Calculated properties

r²SCAN gives a self-trapped hole polaron in Pb₂SmAl₃O₈ (Pn-3m) (remark: The perfect crystal gains by a distortion that a defect or a carrier set off in another calculation, so it is probably unstable at 0 K, and these numbers are for the undistorted form) a trapping energy of 0.58 eV, a level above valence band of 1.56 eV, a distortion energy of 0.98 eV and a hopping barrier of 0.22 eV. r²SCAN predicts that a self-trapped hole in MgTiIrAl (F-43m) (remark: no self-trapped carrier was found) has a trapping energy of 0.00 eV. r²SCAN+rVV10 gives electron self-trapping in InGaS₃ (Cmc2₁) (remark: no self-trapped carrier was found) a trapping energy of 0.00 eV. r²SCAN+rVV10 gives electron self-trapping in sulvanite-type Cu₃NbTe₄ (remark: no self-trapped carrier was found) a trapping energy of 0.00 eV.